Relaxed structures from a DFT study of an O vacancy near the interface of HfO2 on GaN(0001)

They can include metastable forms and reference structures, such as a clean host or a free molecule. Learned potentials proposed many of the starting structures, and made any amorphous part.

A periodic cell (Ga75H4Hf36N75O72), relaxed in r2SCAN:
262
Lattice="11.4785 0 0 -0.4415 11.47 0 0.3635 -0.1144 23.3649" pbc="T T T"
N 6.719 0.416 0.076
N 8.945 2.596 0.064
N 5.78 3.369 0.069
N 2.564 3.973 0.099
N 10.977 4.721 0.132
N 4.891 6.376 0.106
N 1.832 7.023 0.132
N 10.249 7.871 0.092
N 0.994 10.25 0.1
N 0.57 1.585 0.165
N 6.999 8.632 0.199
N 4.163 9.342 0.206
N 8.01 5.634 0.263
N 9.328 10.922 0.321
N 3.667 0.974 0.357
Ga 4.372 4.561 0.713
Ga 0.554 8.428 0.701
Ga 8.815 9.075 0.724
Ga 8.483 0.841 0.782
Ga 10.729 2.907 0.806
Ga 7.548 3.784 0.776
Ga 1.26 5.258 0.796
Ga 9.835 6.104 0.822
Ga 5.838 10.075 0.84
Ga 2.795 10.591 0.761
Ga 5.392 1.62 0.869
Ga 2.245 2.198 0.888
Ga 6.63 6.855 0.939
Ga 3.554 7.6 0.885
Ga -0.337 11.383 0.979
N 8.469 0.757 2.748
N 7.577 3.809 2.749
N 4.443 4.566 2.715
N 0.513 8.387 2.705
N 8.883 9.13 2.723
N 5.379 1.534 2.801
N 2.267 2.252 2.824
N 10.677 2.997 2.777
N 1.357 5.311 2.758
N 9.778 6.095 2.775
N 6.665 6.848 2.844
N 3.577 7.613 2.813
N 5.826 9.97 2.794
N 2.728 10.661 2.755
N -0.375 11.41 2.876
Ga 6.714 0.267 3.43
Ga 3.607 0.974 3.407
Ga 8.904 2.529 3.41
Ga 5.799 3.329 3.396
Ga 2.695 4.052 3.406
Ga 11.084 4.794 3.413
Ga 8.022 5.581 3.432
Ga 4.888 6.326 3.427
Ga 1.795 7.097 3.401
Ga 10.224 7.886 3.385
Ga 7.131 8.659 3.411
Ga 4.056 9.412 3.403
Ga 0.98 10.134 3.427
Ga 9.31 10.908 3.414
Ga 0.503 1.743 3.462
N 6.707 0.233 5.373
N 3.601 0.984 5.359
N 0.497 1.754 5.4
N 8.903 2.519 5.373
N 5.809 3.304 5.352
N 2.704 4.056 5.368
N 11.091 4.806 5.375
N 8.016 5.583 5.385
N 4.911 6.345 5.374
N 1.812 7.099 5.367
N 10.217 7.873 5.357
N 7.133 8.639 5.367
N 4.047 9.396 5.362
N 0.952 10.152 5.382
N 9.327 10.92 5.371
Ga 8.467 0.736 6.026
Ga 5.373 1.505 5.971
Ga 2.271 2.26 5.995
Ga 10.66 3.033 6.045
Ga 7.581 3.793 6.009
Ga 4.475 4.563 5.995
Ga 1.37 5.32 6.024
Ga 9.786 6.09 6.027
Ga 6.681 6.86 6.01
Ga 3.58 7.618 6.001
Ga 0.494 8.373 6.021
Ga 8.894 9.14 6.023
Ga 5.81 9.912 6
Ga 2.723 10.668 5.998
Ga 11.096 11.435 6.01
N 5.384 1.487 7.912
N 2.27 2.259 7.943
N 4.489 4.56 7.939
N 2.719 10.668 7.945
N 11.538 -0.015 7.965
N 8.473 0.722 7.982
N 10.671 3.035 8.008
N 7.595 3.782 7.964
N 1.367 5.316 7.995
N 9.784 6.08 7.994
N 6.677 6.864 7.971
N 3.575 7.614 7.965
N 0.486 8.373 7.98
N 8.894 9.142 7.98
N 5.805 9.902 7.95
Ga 3.618 0.994 8.54
Ga 5.812 3.264 8.539
Ga 6.694 0.21 8.584
Ga 0.515 1.76 8.648
Ga 8.919 2.499 8.636
Ga 2.726 4.038 8.554
Ga 8.004 5.583 8.591
Ga 4.905 6.345 8.596
Ga 1.812 7.105 8.614
Ga 10.195 7.866 8.65
Ga 7.128 8.653 8.635
Ga 4.044 9.399 8.592
Ga 0.94 10.176 8.565
Ga 9.355 10.915 8.641
Ga 11.084 4.804 8.703
N 6.7 0.19 10.531
N 3.652 0.999 10.466
N 5.815 3.247 10.468
N 2.762 4.028 10.491
N 7.975 5.578 10.542
N 0.939 10.184 10.5
N 0.555 1.768 10.618
N 8.913 2.476 10.609
N 4.879 6.347 10.566
N 1.793 7.101 10.602
N 10.183 7.868 10.609
N 7.116 8.67 10.59
N 4.031 9.405 10.55
N 9.379 10.914 10.604
N 11.089 4.806 10.713
Ga 2.367 2.255 11.124
Ga 7.556 3.771 11.053
Ga 4.522 4.519 11.119
Ga 1.448 5.255 11.144
Ga 6.669 6.886 11.142
Ga 0.463 8.438 11.117
Ga 2.708 10.709 11.076
Ga 11.58 -0.026 11.24
Ga 8.449 0.661 11.153
Ga 5.404 1.483 11.161
Ga 3.562 7.645 11.186
Ga 9.709 6.099 11.299
Ga 5.772 9.93 11.26
Ga 8.879 9.147 11.352
Ga 10.667 2.987 11.489
O 7.502 3.686 12.935
O 4.802 4.224 12.949
H 8.842 9.242 12.903
O 2.511 11.027 12.862
O 5.407 1.269 12.973
O 2.555 2.382 13.026
O 2.078 5.262 12.95
O 6.397 6.912 12.986
O 0.623 8.628 12.996
O 0.327 0.071 13.119
O 8.318 0.579 13.084
O 9.229 6.268 13.065
O 3.384 7.886 13.074
O 5.638 9.93 13.129
Hf 8.781 2.446 13.869
Hf 1.542 7.044 13.874
Hf 0.727 1.906 13.952
Hf 3.931 0.837 14.15
Hf 6.422 5.117 14.072
Hf 5.127 8.046 14.181
Hf 3.345 4.342 14.341
Hf 1.238 10.185 14.321
O 4.692 6.052 14.614
Hf 6.865 11.068 14.593
O 11.441 6.002 14.668
O 9.11 4.086 14.972
Hf 9.435 6.205 14.99
O 6.813 8.999 14.98
O 1.86 0.817 15.129
O 10.48 1.822 15.223
O 1.469 3.422 15.163
O 3.082 10.478 15.174
O 2.412 5.918 15.423
O 5.583 0.405 15.545
O 7.761 1.752 15.477
O 3.969 2.526 15.464
O 1.473 8.282 15.47
O 7.445 6.274 15.557
O 6.013 4.095 15.759
O -0.147 10.158 15.777
O 8.536 10.748 15.846
O 4.29 8.4 16.115
O 9.689 7.957 16.214
Hf 0.688 4.954 16.307
Hf 10.719 0.189 16.627
Hf 5.993 2.239 16.695
Hf 7.845 8.879 16.657
Hf 9.366 3.158 16.851
O 9.955 5.276 16.858
Hf 4.198 10.408 16.858
Hf 2.975 7.146 16.986
Hf 2.516 2.227 17.051
O 6.236 10.178 17.138
Hf -0.008 8.599 17.171
O 2.424 4.354 17.349
O 4.655 5.874 17.297
Hf 6.68 5.476 17.41
O 0.839 1.199 17.52
O 0.703 6.598 17.503
O 7.548 3.475 17.552
O 11.376 3.582 17.551
O 3.549 0.53 17.71
O 6.91 7.516 17.882
O 2.043 8.915 17.86
O 9.792 1.453 17.968
O 4.426 2.843 18.102
O 10.617 10.223 18.159
O 6.124 0.937 18.341
O 8.197 9.591 18.666
Hf 3.825 4.754 18.789
Hf 10.38 5.651 18.845
O 8.406 5.812 18.824
O 4.42 9.858 18.851
O 3.063 6.735 19.05
O 10.42 7.682 19.106
Hf 11.519 2.269 19.166
O 5.866 4.858 19.239
Hf 6.384 10.585 19.164
O 2.104 2.728 19.298
Hf 4.334 1.154 19.625
O 10.085 3.743 19.614
Hf 7.91 7.605 19.709
Hf 2.85 8.932 19.71
Hf 9.649 10.488 19.937
O 11.405 0.573 20.282
O 8.37 0.187 20.424
O 6.433 8.93 20.433
O 2.348 10.722 20.367
O 5.719 0.071 20.743
O 5.551 2.516 20.688
O 1.355 5.127 20.729
O 1.346 7.9 20.839
O 3.897 4.711 20.942
O 9.035 8.758 20.999
O 10.062 5.915 21.06
O 3.999 7.921 21.114
Hf 6.152 4.424 21.152
O 6.89 6.47 21.168
O 11.166 9.879 21.233
O 2.959 1.504 21.31
O 11.663 2.851 21.274
O 7.935 3.435 21.255
Hf 10.835 7.843 21.302
Hf 2.126 3.353 21.428
Hf 2.63 6.445 21.427
Hf 7.101 1.355 21.501
Hf 1.437 -0.043 21.612
Hf 9.992 3.936 21.656
Hf 5.778 8.03 22.059
H 8.272 5.756 22.637
H 3.99 0.962 22.704
H 9.788 10.808 22.674

A periodic cell (Ga75H4Hf36N75O72, charge +1, net moment 1 μB), relaxed in r2SCAN:
262
Lattice="11.4785 0 0 -0.4415 11.47 0 0.3635 -0.1144 23.3649" pbc="T T T"
N 6.736 0.462 0.076
N 5.779 3.475 0.104
N 2.57 4.079 0.101
N 10.271 7.904 0.056
N 1.006 10.303 0.066
N 0.622 1.75 0.192
N 8.974 2.656 0.15
N 11.002 4.764 0.17
N 4.858 6.46 0.186
N 1.83 7.075 0.243
N 7.001 8.68 0.199
N 4.15 9.399 0.177
N 8.017 5.682 0.285
N 9.358 10.998 0.263
N 3.681 1.061 0.355
Ga 8.836 9.13 0.647
Ga 0.541 8.483 0.712
Ga 8.499 0.896 0.8
Ga 5.415 1.702 0.848
Ga 7.555 3.844 0.817
Ga 4.376 4.646 0.756
Ga 9.844 6.151 0.817
Ga 5.836 10.117 0.824
Ga 2.809 10.669 0.751
Ga 0.136 0.038 0.9
Ga 2.282 2.293 0.939
Ga 10.748 2.989 0.884
Ga 1.245 5.302 0.877
Ga 3.553 7.698 0.947
Ga 6.642 6.912 0.959
N 4.435 4.643 2.748
N 0.502 8.469 2.707
N 8.883 9.21 2.678
N 2.724 10.742 2.742
N 0.069 0.026 2.821
N 8.467 0.824 2.754
N 5.384 1.61 2.79
N 10.673 3.072 2.836
N 7.571 3.88 2.777
N 1.35 5.379 2.815
N 9.774 6.167 2.778
N 5.814 10.043 2.782
N 2.279 2.334 2.859
N 6.663 6.924 2.86
N 3.569 7.703 2.859
Ga 6.709 0.337 3.422
Ga 3.618 1.046 3.409
Ga 8.893 2.596 3.426
Ga 5.791 3.4 3.407
Ga 2.695 4.131 3.443
Ga 11.069 4.872 3.442
Ga 8.018 5.657 3.438
Ga 4.884 6.408 3.438
Ga 1.781 7.181 3.411
Ga 10.209 7.969 3.366
Ga 7.134 8.744 3.389
Ga 4.051 9.501 3.415
Ga 0.969 10.222 3.406
Ga 9.32 10.978 3.385
Ga 0.505 1.809 3.468
N 10.196 7.963 5.34
N 6.692 0.315 5.37
N 3.595 1.059 5.364
N 0.485 1.825 5.409
N 8.88 2.597 5.387
N 5.795 3.381 5.364
N 2.689 4.131 5.392
N 11.069 4.886 5.396
N 7.997 5.665 5.39
N 4.894 6.428 5.38
N 1.791 7.182 5.371
N 7.119 8.733 5.352
N 4.034 9.485 5.369
N 0.939 10.236 5.37
N 9.314 11.004 5.352
Ga 11.517 0.034 6.001
Ga 8.451 0.811 6.021
Ga 5.363 1.583 5.976
Ga 2.26 2.329 5.99
Ga 10.639 3.105 6.034
Ga 7.563 3.877 6.012
Ga 4.462 4.645 5.99
Ga 1.353 5.401 6.016
Ga 9.765 6.186 6.007
Ga 6.663 6.957 5.988
Ga 3.561 7.705 5.987
Ga 0.471 8.456 6.003
Ga 8.877 9.23 6.01
Ga 5.797 10.001 5.998
Ga 2.706 10.748 5.999
N 5.361 1.576 7.922
N 2.247 2.325 7.942
N 4.458 4.648 7.93
N 6.642 6.974 7.946
N 3.544 7.703 7.946
N 11.503 0.046 7.962
N 8.441 0.813 7.988
N 10.636 3.106 8.006
N 7.567 3.883 7.979
N 1.34 5.391 7.982
N 9.758 6.186 7.965
N 0.457 8.45 7.962
N 8.867 9.24 7.974
N 5.779 10.005 7.953
N 2.695 10.747 7.954
Ga 3.6 1.07 8.538
Ga 5.773 3.361 8.53
Ga 2.697 4.112 8.527
Ga 0.913 10.24 8.55
Ga 6.668 0.306 8.601
Ga 0.486 1.818 8.598
Ga 8.877 2.586 8.628
Ga 11.043 4.898 8.634
Ga 7.977 5.712 8.55
Ga 4.875 6.438 8.559
Ga 1.786 7.183 8.585
Ga 10.168 7.964 8.637
Ga 7.101 8.754 8.62
Ga 4.027 9.472 8.586
Ga 9.313 11.007 8.652
N 3.625 1.072 10.48
N 5.766 3.369 10.465
N 2.715 4.083 10.468
N 7.947 5.758 10.488
N 4.836 6.439 10.513
N 0.913 10.228 10.488
N 6.665 0.315 10.56
N 0.509 1.803 10.588
N 8.855 2.595 10.646
N 11.02 4.894 10.638
N 1.755 7.15 10.565
N 10.146 7.974 10.6
N 7.082 8.793 10.575
N 4.017 9.462 10.554
N 9.319 11.026 10.627
Ga 7.518 3.965 10.965
Ga 2.682 10.76 11.029
Ga 2.305 2.311 11.08
Ga 4.463 4.641 11.079
Ga 1.375 5.31 11.065
Ga 6.6 7.019 11.114
Ga 0.44 8.477 11.116
Ga 11.546 -0.004 11.22
Ga 8.407 0.776 11.245
Ga 5.366 1.609 11.161
Ga 3.513 7.697 11.177
Ga 10.652 3.08 11.272
Ga 9.67 6.21 11.275
Ga 5.75 10.042 11.258
Ga 8.836 9.244 11.35
O 7.311 4.221 12.786
O 2.572 10.977 12.833
O 1.736 5.101 12.903
O 6.181 7.147 12.926
H 8.76 9.355 12.904
O 5.423 1.651 13.024
O 2.432 2.328 13
O 4.514 4.567 12.97
O 0.592 8.524 12.997
O 9.367 6.301 13.085
O 3.258 7.808 13.066
O 5.585 10.175 13.144
O -0.118 11.403 13.084
O 8.163 0.773 13.172
Hf 1.43 6.888 13.878
Hf 7.621 2.638 13.967
Hf 6.165 5.434 14.044
Hf 4.016 0.709 14.13
Hf 0.599 1.649 14.085
Hf 3.024 3.941 14.126
Hf 4.921 8.443 14.182
Hf 1.339 10.013 14.311
Hf 7.032 11.019 14.746
O 9.101 3.744 14.806
O 11.426 5.817 14.894
O 4.769 6.511 14.898
O 6.807 8.941 14.937
O 1.999 0.605 15.04
Hf 9.396 5.94 14.979
O 3.332 10.214 15.021
O 6.213 3.546 15.083
O 1.383 3.171 15.284
O 2.496 5.634 15.273
O 10.57 1.555 15.368
O 5.592 0.38 15.5
O 3.901 2.424 15.495
O 7.403 6.08 15.532
O 1.523 8.107 15.45
O 7.78 1.498 15.715
O -0.048 10.025 15.745
O 8.669 10.52 15.839
O 9.644 7.721 16.146
O 4.416 8.449 16.277
Hf 0.854 4.824 16.442
Hf 3.695 6.656 16.635
Hf 7.879 8.678 16.609
Hf 10.767 -0.024 16.695
Hf 5.859 2.162 16.723
Hf 9.271 2.849 16.719
Hf 4.311 10.411 16.903
O 9.24 5.013 17.023
O 5.036 5.26 17.128
Hf 0.063 8.405 17.133
O 6.371 10.155 17.061
Hf 2.513 2.108 17.17
O 2.527 4.312 17.418
O 0.824 1.114 17.526
O 7.394 3.245 17.498
O 11.183 3.586 17.5
Hf 7.105 5.313 17.604
O 0.32 6.344 17.62
O 3.494 0.386 17.723
O 7.037 7.367 17.929
O 9.776 1.27 17.994
O 1.796 8.808 17.989
O 10.663 10.009 18.15
O 4.393 2.681 18.207
O 6.008 0.708 18.251
O 3.427 6.639 18.68
O 8.247 9.463 18.65
Hf 10.264 5.434 18.825
O 4.494 9.665 18.787
Hf 3.965 4.634 18.903
Hf 6.458 10.447 19.135
Hf 11.433 2.146 19.168
O 8.315 5.634 19.233
O 10.191 7.501 19.205
O 1.961 2.642 19.276
O 5.967 4.736 19.298
O 10.01 3.574 19.646
Hf 2.91 8.624 19.572
Hf 4.373 0.931 19.688
Hf 7.988 7.56 19.808
Hf 9.72 10.334 19.917
O 11.434 0.457 20.31
O 8.416 0.06 20.369
O 6.476 8.846 20.437
O 2.58 10.502 20.356
O 5.799 -0.101 20.716
O 5.589 2.347 20.731
O 1.621 4.969 20.74
O 1.479 7.598 20.814
O 4.092 4.622 21.01
O 11.389 9.659 20.984
O 10.232 5.745 21.087
O 4.06 7.655 21.07
O 9.112 8.733 21.108
O 2.948 1.375 21.225
Hf 6.212 4.327 21.223
Hf 10.934 7.68 21.249
O 11.597 2.771 21.275
O 7.959 3.25 21.293
O 6.9 6.413 21.305
Hf 7.162 1.222 21.456
Hf 2.033 3.186 21.511
Hf 1.138 11.178 21.468
Hf 9.966 3.831 21.698
Hf 2.768 6.265 21.687
Hf 5.774 7.996 22.08
H 9.755 10.964 22.613
H 3.982 1.046 22.704
H 8.251 5.794 22.658

A periodic cell (Ga75H4Hf36N75O72, charge +1, net moment 1 μB), relaxed in r2SCAN:
262
Lattice="11.4785 0 0 -0.4415 11.47 0 0.3635 -0.1144 23.3649" pbc="T T T"
N 6.719 0.421 0.077
N 8.942 2.602 0.058
N 5.779 3.38 0.066
N 2.559 3.981 0.1
N 10.976 4.724 0.124
N 4.886 6.383 0.111
N 1.83 7.027 0.141
N 10.249 7.876 0.096
N 0.993 10.256 0.1
N 0.571 1.594 0.155
N 6.999 8.638 0.2
N 4.161 9.347 0.208
N 8.009 5.639 0.262
N 9.327 10.929 0.322
N 3.666 0.981 0.355
Ga 4.369 4.569 0.715
Ga 0.554 8.435 0.705
Ga 8.814 9.081 0.726
Ga 8.482 0.847 0.783
Ga 10.725 2.913 0.8
Ga 7.548 3.79 0.775
Ga 1.255 5.263 0.801
Ga 9.834 6.106 0.82
Ga 5.839 10.081 0.841
Ga 2.795 10.598 0.76
Ga 5.392 1.628 0.865
Ga 2.244 2.204 0.889
Ga 6.63 6.86 0.94
Ga 3.551 7.606 0.893
Ga -0.338 11.391 0.976
N 8.47 0.762 2.75
N 7.577 3.813 2.749
N 4.444 4.571 2.715
N 0.513 8.393 2.707
N 8.883 9.135 2.724
N 5.38 1.539 2.799
N 2.268 2.256 2.825
N 10.677 3.001 2.776
N 1.356 5.315 2.761
N 9.779 6.098 2.775
N 6.666 6.853 2.845
N 3.577 7.618 2.818
N 5.826 9.974 2.795
N 2.729 10.666 2.754
N -0.374 11.417 2.875
Ga 6.714 0.272 3.428
Ga 3.61 0.978 3.404
Ga 8.904 2.534 3.408
Ga 5.799 3.333 3.393
Ga 2.697 4.056 3.403
Ga 11.084 4.797 3.411
Ga 8.022 5.585 3.428
Ga 4.889 6.33 3.427
Ga 1.796 7.102 3.4
Ga 10.225 7.891 3.381
Ga 7.131 8.663 3.41
Ga 4.057 9.417 3.402
Ga 0.981 10.14 3.423
Ga 9.311 10.912 3.411
Ga 0.503 1.748 3.46
N 6.708 0.235 5.374
N 3.605 0.987 5.359
N 0.5 1.758 5.404
N 8.905 2.523 5.377
N 5.812 3.306 5.352
N 2.708 4.058 5.368
N 11.093 4.81 5.379
N 8.017 5.585 5.385
N 4.914 6.347 5.375
N 1.814 7.104 5.366
N 10.218 7.877 5.356
N 7.134 8.642 5.368
N 4.05 9.399 5.362
N 0.955 10.155 5.381
N 9.329 10.923 5.371
Ga 8.467 0.736 6.019
Ga 5.376 1.508 5.97
Ga 2.278 2.262 5.986
Ga 10.662 3.036 6.036
Ga 7.58 3.797 6.003
Ga 4.48 4.566 5.992
Ga 1.377 5.324 6.012
Ga 9.784 6.097 6.016
Ga 6.682 6.864 6.007
Ga 3.584 7.622 5.996
Ga 0.496 8.376 6.015
Ga 8.894 9.143 6.018
Ga 5.812 9.915 5.998
Ga 2.726 10.67 5.994
Ga 11.098 11.434 6
N 5.389 1.488 7.914
N 2.279 2.259 7.941
N 4.495 4.561 7.939
N 2.723 10.669 7.944
N 11.541 -0.018 7.964
N 8.474 0.723 7.984
N 10.674 3.038 8.021
N 7.596 3.785 7.966
N 1.378 5.32 7.988
N 9.782 6.088 7.989
N 6.681 6.864 7.973
N 3.581 7.616 7.963
N 0.489 8.374 7.977
N 8.896 9.146 7.979
N 5.809 9.904 7.951
Ga 3.626 0.991 8.538
Ga 5.813 3.264 8.542
Ga 2.734 4.04 8.548
Ga 6.694 0.208 8.584
Ga 0.53 1.751 8.609
Ga 8.907 2.498 8.607
Ga 8.004 5.585 8.592
Ga 4.909 6.346 8.594
Ga 1.821 7.111 8.605
Ga 10.198 7.873 8.644
Ga 7.131 8.653 8.633
Ga 4.049 9.4 8.589
Ga 0.948 10.173 8.558
Ga 9.356 10.914 8.636
Ga 11.095 4.829 8.656
N 6.705 0.189 10.534
N 3.657 0.995 10.467
N 5.824 3.243 10.474
N 2.77 4.024 10.487
N 7.98 5.575 10.546
N 0.945 10.183 10.496
N 0.568 1.76 10.619
N 8.911 2.47 10.623
N 4.882 6.345 10.565
N 1.8 7.102 10.595
N 10.188 7.869 10.605
N 7.121 8.667 10.591
N 4.035 9.405 10.55
N 9.382 10.913 10.601
N 11.103 4.832 10.7
Ga 2.393 2.257 11.131
Ga 7.55 3.779 11.077
Ga 4.529 4.519 11.123
Ga 1.478 5.265 11.141
Ga 6.668 6.886 11.146
Ga 0.469 8.434 11.112
Ga 2.713 10.705 11.08
Ga 11.58 -0.049 11.237
Ga 8.447 0.637 11.169
Ga 5.408 1.479 11.168
Ga 10.683 3.011 11.2
Ga 3.569 7.646 11.184
Ga 9.7 6.117 11.303
Ga 5.775 9.925 11.259
Ga 8.882 9.143 11.353
O 2.083 5.249 12.948
H 8.854 9.238 12.903
O 2.508 11.024 12.866
O 5.418 1.258 12.98
O 2.565 2.369 13.027
O 7.51 3.668 12.955
O 4.801 4.216 12.952
O 6.398 6.901 12.988
O 0.624 8.617 12.989
O 0.318 0.077 13.102
O 8.323 0.556 13.094
O 9.236 6.25 13.071
O 3.382 7.878 13.071
O 5.64 9.921 13.132
Hf 1.542 7.028 13.872
Hf 0.767 1.869 13.984
Hf 8.718 2.395 13.951
Hf 6.421 5.109 14.077
Hf 3.943 0.823 14.158
Hf 5.117 8.028 14.186
Hf 1.241 10.156 14.32
Hf 3.354 4.332 14.358
O 4.695 6.047 14.619
Hf 6.84 11.02 14.597
O 11.445 5.987 14.662
O 9.165 4.061 14.982
Hf 9.444 6.195 14.999
O 6.811 8.967 14.984
O 1.868 0.801 15.133
O 10.473 1.791 15.169
O 1.474 3.422 15.151
O 3.076 10.466 15.175
O 2.416 5.914 15.417
O 7.724 1.744 15.497
O 3.957 2.508 15.483
O 1.468 8.277 15.461
O 5.574 0.392 15.552
O 7.457 6.241 15.561
O 5.993 4.081 15.753
O -0.148 10.16 15.766
O 8.521 10.736 15.84
O 4.283 8.39 16.113
O 9.69 7.948 16.217
Hf 0.692 4.947 16.309
Hf 10.701 0.174 16.626
Hf 5.949 2.235 16.725
Hf 7.844 8.866 16.669
Hf 9.369 3.182 16.892
O 9.978 5.279 16.874
Hf 4.185 10.391 16.868
Hf 2.97 7.135 16.992
Hf 2.502 2.227 17.089
O 6.226 10.169 17.131
Hf -0.003 8.599 17.174
O 2.433 4.363 17.347
O 4.65 5.869 17.299
Hf 6.669 5.475 17.417
O 0.833 1.168 17.513
O 11.403 3.538 17.51
O 0.718 6.6 17.492
O 7.533 3.485 17.552
O 3.555 0.532 17.716
O 6.893 7.513 17.882
O 2.052 8.921 17.855
O 9.779 1.455 17.953
O 4.418 2.842 18.124
O 10.598 10.223 18.145
O 6.131 0.935 18.351
O 8.189 9.581 18.667
Hf 3.823 4.76 18.803
O 8.416 5.835 18.82
Hf 10.389 5.688 18.856
O 4.418 9.861 18.859
O 3.063 6.738 19.053
O 10.473 7.709 19.102
Hf 11.51 2.26 19.159
O 5.862 4.861 19.247
Hf 6.383 10.581 19.164
O 2.077 2.724 19.283
Hf 4.335 1.132 19.648
O 10.086 3.754 19.575
Hf 7.88 7.603 19.725
Hf 2.847 8.927 19.717
Hf 9.647 10.476 19.937
O 11.405 0.563 20.271
O 8.375 0.177 20.421
O 6.421 8.93 20.439
O 2.359 10.725 20.373
O 5.554 2.504 20.696
O 1.361 5.127 20.728
O 5.726 0.06 20.751
O 1.352 7.901 20.853
O 3.896 4.703 20.95
O 10.068 5.92 21.05
O 9.035 8.742 20.991
O 3.997 7.917 21.116
O 7.938 3.432 21.244
Hf 6.146 4.414 21.164
O 6.88 6.466 21.177
O 11.162 9.879 21.239
O 2.954 1.515 21.299
O 11.644 2.849 21.259
Hf 10.842 7.847 21.312
Hf 2.108 3.355 21.44
Hf 2.634 6.443 21.445
Hf 7.109 1.349 21.502
Hf 1.436 -0.044 21.611
Hf 9.983 3.938 21.639
Hf 5.768 8.034 22.074
H 8.269 5.762 22.636
H 3.991 0.97 22.702
H 9.786 10.815 22.674
